DFT results

formula & symmetry & case & method & remark & result \\
\hline
Ti3RuPd4 & P4/mmm & - & MACE-MPA-0 (machine-learned potential) & - & second-order elastic constant C44 61.46 GPa; ν (Hill average) 0.358; longitudinal wave velocity of the polycrystalline aggregate 4.983 km/s; transverse acoustic velocity v_T in polycrystalline form 2.344 km/s; elastic-constant Debye temperature T_D 315.9 K \\
NaAlO2 & I-42d & - & DFT (PBEsol) & - & V/N 12.2 Å^3/atom \\
Sc2Se2Te & Immm & - & HSE06 hybrid DFT & - & computed E_g 1.47 eV \\
YPdP & P63/mmc & ε_biax = +1% in the (0001) plane & HISS & - & V/N 18.8 Å^3/atom \\
RbMgAsCl6 & P312 & - & DFT (PBEsol) & without LO-TO splitting & highest phonon wavenumber at q = 0 (without LO–TO splitting) 317 cm^-1 \\
CsK2Br3 & I4/mmm & - & HSE06 hybrid DFT & - & computed E_g 5.41 eV \\
RbAlC2O6 & R-3 & - & r2SCAN meta-GGA & - & ε(0) 5.8 \\
CsIrS2 & R3m & - & DFT (PBEsol) & - & second-order elastic constant C13 40.77 GPa; second-order elastic constant C33 109.8 GPa; second-order elastic constant C44 32.03 GPa; ν (Hill average) 0.271; longitudinal wave velocity of the polycrystalline aggregate 4.238 km/s; transverse acoustic velocity v_T in polycrystalline form 2.376 km/s \\